## YbBeH4 [C2/c]
DFT (r2SCAN) results
Yb-5d N(E_F) per eV per Yb atom: 0.021
Yb-4f N(E_F) per eV per Yb atom: 0.55
H-1s N(E_F) per eV per H atom: 0.003

## ThNi2Ge2 [I4/mmm]
DFT (r2SCAN) results
Th-6d N(E_F) per eV per Th atom: 0.51
Th-5f N(E_F) per eV per Th atom: 0.22
Ni-3d N(E_F) per eV per Ni atom: 0.55
Ge-4s N(E_F) per eV per Ge atom: 0.034
Ge-4p N(E_F) per eV per Ge atom: 0.23

## Mg2Sn3 [Imma]
DFT (r2SCAN) results
Sn-5s N(E_F) per eV per Sn atom: 0.081
Sn-5p N(E_F) per eV per Sn atom: 0.45

## Zr3Cu2AuAl3 [P-62m]
DFT (r2SCAN) results
Zr-4d N(E_F) per eV per Zr atom: 0.58
Cu-3d N(E_F) per eV per Cu atom: 0.12
Au-5d N(E_F) per eV per Au atom: 0.040
Al-3p N(E_F) per eV per Al atom: 0.16